First-principles data

When an interstitial Cu atom paired with a C substitutional on O in α-quartz silicon(IV) oxide [P3<sub>2</sub>21, trigonal] (charge +1, spin 1, about C1 symmetry, nucleus: C with 2 Si at 1.79 Å and 1 Cu at 1.90 Å, part of the defect and with the most spin) is calculated with r2SCAN on HSE06 geometries (remark: the ground state is unsure), the Voronoi spin population of the atom is 1.119 electrons.

When a N substitutional on O paired with a F substitutional on O in baddeleyite-type hafnium(IV) oxide (most stable configuration of each charge state) is calculated with HSE06 (remark: the pair may not be bound; the supercell may bias an open shell's anisotropy; not checked against measurements), the minimum eigenvalue of the elastic dipole tensor P(q = +3), electron chemical potential at the VBM (positive for a defect that expands the host) is -1.2 eV, the second-largest principal value of the elastic dipole tensor P<sub>ij</sub> at q = +3 with the Fermi level at the valence band edge (positive sign for expansion) is 9.8 eV and the largest principal value of the elastic dipole tensor in charge state +3 with the Fermi level at the VBM (positive for lattice expansion) is 13.7 eV.

When the initial uptake of (1-ethyl-1,4-cyclohexadiene)(ethylbenzene)ruthenium after the inhibitor (dimethylamino)trimethylsilane (100 Pa; a full layer wherever it stays) on clean (0001) surface of ruthenium in comparison with amorphous SiO<sub>2</sub> bearing 4.1 OH per square nanometer (precursor pressure of 10 Pa) is calculated with transition-state theory on r2SCAN+rVV10 (no better than guessing on published processes) (remark: this method missed its lab check on sticking probabilities; first steps on ideal surfaces, not a film's selectivity; one patch of a glass that a learned potential made; the limits are for a further step that takes 1 s or no time; the reference surface relaxed to a lower form; the slab has a lower form; this approach missed its lab check on selectivity; uptake on Ru(0001) is rough; uptake on SiO2 is rough), the lower bound on log10 of the ratio of uptake rates, Ru(0001) to SiO<sub>2</sub>, at 150 °C is 15.2, the lower bound on log10 of the ratio of uptake rates, Ru(0001) to SiO<sub>2</sub>, at 250 °C is 12.7, the orders of magnitude by which uptake on Ru(0001) is faster than on SiO<sub>2</sub> at 150 °C, upper limit is 18.7 and the orders of magnitude by which uptake on Ru(0001) is faster than on SiO<sub>2</sub> at 250 °C, upper limit is 16.0.

We ran PBEsol on a single Ru adatom on Zn-substituted Cu(111) (Zn in 1/4 of the top layer) (remark: not checked against measurements; the added element's arrangement is assumed) and found that its surface migration energy by the hopping mechanism, easiest direction is 0.189 eV.

We ran LAK on r2SCAN geometries on a Ga atom (bonded to 5 O; 3.35 Å from the defect) at an O vacancy holding one H (charge +1; as H on metal; the missing O was bonded to 3 Ga; nearest metals Ga at 1.7 Å, Ga at 2.0 Å, Ga at 2.0 Å, Ga at 2.9 Å and Ga at 3.1 Å) in amorphous Ga<sub>2</sub>O<sub>3</sub> (remark: such values missed their lab check; a learned potential made the glass) and found that its nuclear quadrupole coupling constant C_Q of ⁷¹Ga is 21.2 MHz.

We ran r2SCAN with HSE06 band edges on a S substitutional on N in gallium mononitride (GaN) (remark: a further charge may be stable; this method missed its lab check) and found that its highest stable charge state is 1 e and its lowest stable charge state is 0.00 e.

When TiO<sub>2</sub> in the rutile structure with B on 1 of the Ti sites and F on 1 of the O sites in 8 formula units (stress-free P1 cell, most stable atomic arrangement found, axes from the ideal rutile unit cell (a ≤ b)) is calculated with LDA (remark: the same calculation in r2SCAN+rVV10 missed its lab check; the cell is polar, so this may be a frozen ferroelectric's response; undoped rutile TiO2 comes out much too soft), the soft-mode frequency along the a axis is 88 cm^-1, the wavenumber of the soft transverse optical phonon polarised along b is 135 cm^-1, the soft TO mode frequency for E ∥ c is 150 cm^-1, the ratio of the soft-mode dielectric strength to the ionic permittivity along a is 0.15, the soft-mode share of the b-axis lattice permittivity is 0.22 and the fractional soft-mode contribution to ε<sub>ion</sub> along c is 0.21.

When gaseous SnCl is calculated with ωB97X-D3(BJ), the permanent electric dipole moment (μ) is 2.70 D.

We ran transition-state theory on rev-vdW-DF2//r2SCAN+rVV10 on the reaction MoCp2H2 → MoH(C5H5)2* + H* (MoCp2H2 = bis(cyclopentadienyl)dihydridomolybdenum) at a full inhibitor layer of acetylacetone (enol) (bound by Hacac → C5H7O2* + ½ H2; 2.7 per nm²) on clean tungsten (110) surface (at a gas pressure of 10 Pa, in a 1.48 nm² simulation cell) (remark: not checked against measurements; a higher saddle may lie on the way; from a constrained structure, not a true saddle; other bonds change too; the inhibitors move aside, over an unknown barrier; the top may be a constrained point on the way into the layer; with estimated vibrations) and found that its log10 of the surface reaction rate constant relative to the adsorbed state, k in s⁻¹, T = 250 °C is -16.5.

We ran RPBE on ordinary In–O bond in the vicinity of the interface of amorphous HfO<sub>2</sub> on amorphous In<sub>3</sub>GaZn<sub>2</sub>O<sub>8</sub> (2.3 Å into the amorphous In3GaZn2O8 from interface 1, total charge 0, reaction: In-O + H2 → In-H + H-O) (remark: one path at one site in one model; the bonds that change differ from those named; not checked against measurements) and found that its forward reaction barrier is 1.13 eV, its barrier height for the reverse reaction is 0.59 eV and its energy difference between final and initial states, E<sub>f</sub> − E<sub>i</sub> is 0.54 eV.

We ran r2SCAN on the (111)[1-10] symmetric tilt grain boundary in rutile TiO2 (remark: not checked against measurements; may depend on the cell's size) and found that its GB energy is 0.684 J/m2 and its ΔV/A is 0.03 Å.

When the gas-phase ion-pair formation e⁻ + IrCl4 → IrCl3⁺ + Cl⁻ + e⁻ is calculated with CCSD(T)//ωB97X-D3(BJ) (remark: not checked against measurements; a ground state's spin is unsure), the thermochemical threshold at 0 K is 8.07 eV.

We ran B2GP-PLYP-D3(BJ)//ωB97X-D3(BJ) on gaseous AlMe2(OSiMe3) (name: dimethyl(trimethylsiloxo)aluminium) (remark: not checked against measurements) and found that its IP_vert is 9.63 eV and its adiabatic IP is 8.89 eV.

When the Re–vacancy pair moving on the Mo sublattice in molybdenum (Mo) (path: the lowest for long-range travel) is calculated with PBEsol, the migration barrier is 1.54 eV.

When the GeH<sub>2</sub>(GeH<sub>3</sub>)-GeH<sub>3</sub> + H<sub>3</sub>PO<sub>4</sub> reaction in water (Ge-Ge cleavage, Ge cluster model) (extra explicit H2O: 3, etchant: 1 mol/L, pathway: direct, no adduct) is calculated with ωB97M-V/C-PCM//B3LYP-D4 (remark: this method missed its lab check), the ΔG of the reactant complex vs. separated reactants (25 °C) is 41.5 kJ mol⁻¹, the G<sub>TS1</sub> − ΣG(isolated reactants) at 25 °C (forming Ge–O and breaking Ge–Ge with H transfer) is 182.2 kJ mol⁻¹, the ΔG(separated reactants → intermediate) at 25 °C, with the bond cleaved and a new substituent on the central atom is 168.0 kJ mol⁻¹ and the G<sub>rel</sub> of the product complex (25 °C, reference: infinitely separated reactants) is 36.4 kJ mol⁻¹.

We ran HSE06 on r2SCAN geometries on an O atom (bonded to 2 In, 1 Ga and 1 Zn at 1.96 to 2.10 Å) in amorphous In-Ga-Zn-O (In:Ga:Zn = 4:1:1) (pristine, quenched model 4) (remark: such values missed their lab check; a learned potential made the glass) and found that its C_Q(¹⁷O) is -2.40 MHz.

We ran HSE06 ΔSCF on r2SCAN geometries on B on Si's site next to interstitial Na in diamond cubic Si [Fd-3m] (charge 0, atom: Na with 1 B at 2.36 Å and 9 Si at 2.48 to 2.77 Å, part of the defect) (remark: such values missed their lab check, which had only other elements; one k-point can split like atoms by about 0.3 eV) and found that its Na 1s BE shift referenced to the Na_i defect with charge +1 is -0.63 eV.

When a neutral He atom interacting with a neutral Bi atom in vacuum (for the lowest-energy unrestricted determinant found) is calculated with scalar-relativistic r2SCAN, the net unpaired electron count at an internuclear distance of 2.4 Å is 3, the net unpaired electron count at an internuclear distance of 2.6 Å is 3, the net unpaired electron count at an internuclear distance of 2.8 Å is 3, the net unpaired electron count at an internuclear distance of 3 Å is 3 and the net unpaired electron count at an internuclear distance of 3.25 Å is 3.

We ran RPBE//rev-vdW-DF2 on the HCl* + O* -> OH* + Cl* step on the Ir(111) slab (remark: not checked against measurements) and found that its energy of reaction with all species adsorbed separately is -0.76 eV.

We ran ωB97X-D3(BJ) on gaseous GaMeF2 (name: difluoro(methyl)gallium) and found that its R_Ga–C is 1.935 Å, its Ga–F distance (center to ligand) is 1.752 Å, its smallest carbon–gallium–fluorine angle is 124 °, its θ<sub>max</sub>(C–Ga–F) is 125 ° and its F–Ga–F angle is 110 °.

We ran transition-state theory on r2SCAN+rVV10 on the reaction C4H12NOSi* + H2 → C4H13NOSi + H* at a full inhibitor layer of bis(dimethylamino)dimethylsilane (bound by SiMe2(NMe2)2 + H* → SiC4H12N* + C2H7N; 2.3 per nm²) on hydroxylated m-ZrO<sub>2</sub>(-111) with 4.5 bridging OH/nm² (at a gas pressure of 10 Pa, in a 1.33 nm² simulation cell) (remark: this method missed its lab check on layers' densities and losses; a higher saddle may lie on the way; other bonds change too; with estimated vibrations) and found that its log10(r<sub>net</sub> / s⁻¹) per site at 150 °C, competing reactions neglected is -23.1, its log10(r<sub>net</sub> / s⁻¹) per site at 250 °C, competing reactions neglected is -16.9, its log10(r<sub>net</sub> / s⁻¹) per site at 350 °C, competing reactions neglected is -12.8 and its log10(r<sub>net</sub> / s⁻¹) per site at 450 °C, competing reactions neglected is -9.9.

We ran PBEsol (partly with r2SCAN force constants) + T-matrix and Boltzmann transport on a Ta substitutional on Si in 3C-carborundum (+1 charge state, 1 × 10²⁰ defects per cm³, excluding phonon scattering by free carriers) (remark: the same calculation in r2SCAN missed its lab check on dopants that give free carriers; the defect's scattering is probably a little low; from a small supercell, whose images affect the defect strongly) and found that its reduction in lattice thermal conductivity at 300 K is 68 % and its defect contribution to the thermal resistivity at 300 K is 4.5 m K/kW.

When the etch step (*N)SiF3 + HF(g) + NH3(g) → *NH + NH3(g) + SiF4(g) (HF breaking the last Si-N back bond, with NH3 as the proton's relay; once the site has reacted with 2 HF; the site also has a dative bond) on β-Si<sub>3</sub>N<sub>4</sub>(0001) surface with 6.0 NH<sub>2</sub> and 6.0 NH groups per nm² (cell area 1.50 nm²) is calculated with RPBE//r2SCAN+rVV10 (remark: r2SCAN+rVV10 missed its lab check on barriers; the reference surface relaxed to a lower form), the ΔE‡ relative to the adsorbed state is 0.87 eV, the apparent activation barrier relative to the separated reactants is 0.28 eV, the reverse barrier height referenced to the adsorbed products is 1.36 eV and the overall barrier including desorption (largest rise from any state to a later one) is 0.87 eV.

We ran r2SCAN+rVV10 on R-stacked bilayer H-MoTe<sub>2</sub> in the AbA BcB configuration (ε<sub>xx</sub> = ε<sub>yy</sub> = +2%, atomic planes listed from the bottom, A/B/C for anions and a/b/c for cations) (remark: not checked against measurements) and found that its VB edge position at Γ relative to E<sub>vac</sub> on the upper side is -4.978 eV, its VBM weight on layer 1 from the bottom is 46 %, its VBM weight on layer 2 from the bottom is 54 %, its CB edge position (K point) vs. top vacuum level is -4.210 eV, its contribution of layer 1 from the bottom to the conduction band minimum is 100 % and its contribution of layer 2 from the bottom to the conduction band minimum is 0.00 %.